{"compound": "alpha-cristobalite SiO₂ (101) surface carrying 4.9 × 10¹⁴ single silanols/cm²", "system": "band of the rock of CH3 bonded to N (the 2nd highest in wavenumber of 4 such; one mode per cell) at the reacting site after the step Hf-O-H* + SiH(NMe2)3 → Hf-O-SiH(NMe2)2* + HNMe2 (earlier: HfCl4 binds at O-H and loses Cl as HCl, then H2O replaces the grafted group's Cl with OH, releasing HCl (three times)), simulation cell of 1.6 nm²", "method": "r2SCAN+rVV10", "remark": "such values missed their lab check in r2SCAN+rVV10; the product may have lower forms", "harmonic frequency ω [1/cm]": 1269}